Simulation summary

p(2×2) asymmetric-dimer reconstruction of clean Si(100), surface Si atom (bonded to 3 Si, and to O of the adsorbate; 0.3 Å below the adsorbate-free surface's top heavy atom) beside reacted SOCl2 (split into OS (on Si) and 2 × Cl (on Si)), adsorbate coverage of 0.85 per nm² | r2SCAN+rVV10 (remark: other products may be lower) | smallest bonded Si–Si distance: 2.32 Å | longest Si–Si bond length: 2.42 Å | d(Si–O_ads): 1.68 Å
F-decorated O vacancy near the interface of amorphous HfO$_2$ on amorphous InGaZnO$_4$, depth in a-InGaZnO$_4$ = 0.8 Å, relative to interface 1 | r²SCAN (remark: one site in one model; shallow levels aren't counted; includes a wider rearrangement of the stack) | q for E$_{VBM}$ ≤ E$_F$ ≤ E$_{CBM}$ in a-InGaZnO$_4$: 1 e
cubic indium monophosphide in F$\bar{4}$3m, Bi$_\text{In}$, neutral charge state, defect density 1×10²⁰ cm⁻³ | r2SCAN + T-matrix and Boltzmann transport (remark: this method missed its lab check) | reduction in lattice thermal conductivity at room temperature: 70 % | 1/κ$_{defective}$ − 1/κ$_{pristine}$ at room temperature: 36 m K/kW
low-density amorphous structure of InGaZnO$_4$ at 5.53 grams per cubic centimetre, O atom (bonded to 2 In and 2 Zn at 2.04 to 2.10 Å), quenched sample no. 3, free of defects | r²SCAN (remark: such values missed their lab check; a learned potential made the glass) | oxygen-17 quadrupolar coupling C_Q: 4.52 MHz | η (EFG): 0.06
ML WS$_2$ atop polar ML CuInP$_2$S$_6$, (2×2) on (1×1), polar sheet strained to be commensurate, its out-of-plane polarisation away from the WS$_2$ stacked on its non-Cu side | r2SCAN+rVV10 (remark: not checked against measurements) | valence band maximum relative to the vacuum above (at Γ in the supercell's folded zone): -5.923 eV | layer 1 contribution to the VBM (layers counted from the bottom): 6 % | layer 2 contribution to the VBM (layers counted from the bottom): 94 % | conduction band edge position at the folded-zone centre, referred to the vacuum above the upper surface: -5.035 eV | layer-projected weight of the conduction band minimum (CBM) on layer 1 from the bottom: 96 % | layer-projected weight of the conduction band minimum (CBM) on layer 2 from the bottom: 4 %
4H-carborundum, V$_\text{Si}$-mediated Bi$_\text{Si}$ diffusion, path: the lowest for long-range travel within one plane, charge -2 | r²SCAN (remark: a rival form or path lies close; the supercell may bias an open shell's anisotropy; not checked against measurements) | ΔP$_{min}$, lowest principal value of the transition-state elastic dipole tensor less the orientational average of the ground-state one (P > 0 for expansion): -14.2 eV | middle principal value of the elastic dipole difference between the transition state and the orientational average of the ground state, positive for expansion: 11.9 eV | largest principal value of the saddle-point elastic dipole tensor relative to the orientationally averaged ground-state dipole tensor (positive for lattice expansion): 33.8 eV
m-ZrO$_2$ ($\bar{1}$11) slab in vacuum (P21/c, 6 cation layers), bare, defects per 44 Å²: 2 Y on Zr and 1 V_O, dopant position: cation layer 2 (surface = 1) | LDA on r2SCAN+rVV10 geometries (remark: not checked against measurements) | dissolution energy of bixbyite Y$_2$O$_3$ with displaced host cations forming monoclinic ZrO$_2$: 0.274 eV per Y | change in vacuum-level offset upon doping (face nearer the dopants minus far face): -0.47 eV
gas-phase ion-pair formation e⁻ + 1,3-C4F6 → C2F3⁺ + C2F3⁻ + e⁻, parent molecule: hexafluoro-1,3-butadiene | PBE0-D3(BJ)//ωB97X-D3(BJ) (remark: not checked against measurements; a ground state's spin is unsure) | thermodynamic threshold (T = 0 K): 13.03 eV
reaction Si(CH3)3(N(C(CH3)(NCH3))(CH3))* → Me-amd* + Si(CH3)3* on Cu(111), Me-amd: N,N'-dimethylacetamidinate | RPBE//rev-vdW-DF2 | E$_a$,app (from the gas-phase reactant): 2.52 eV
SiF$_2$(OH)(CH$_3$) + H$_2$O → CH$_4$ + SiF$_2$(OH)$_2$ (in water), un-ionized molecules at 1 M in pure water, without explicit solvation | PBE0-D3(BJ)/SMD//B3LYP-D4 (remark: checked against only a few measurements) | ΔG at 25 °C: -82.9 kJ mol⁻¹
wurtzite AlN with In on 4.17% of the cation sites and La on 4.17% of the cation sites, stress-free, one quasi-random Al44In2La2N48 cell | LDA (remark: not checked against measurements) | a-axis lattice parameter: 3.141 Å | c lattice parameter: 5.026 Å
the reaction HCHO* → HCO* + H* on Ru(0001) | harmonic transition-state theory on rev-vdW-DF2 (remark: this method missed its lab check on barriers) | 200 °C forward rate constant, log10(k/s⁻¹): 13.0 | 300 °C forward rate constant, log10(k/s⁻¹): 13.1 | 400 °C forward rate constant, log10(k/s⁻¹): 13.1 | log10 of the reverse rate coefficient in s⁻¹ per surface site at 300 °C, for unit coverages of the reacting species: 8.1 | log10 of the reaction probability per gas-surface collision at 300 °C: 0.0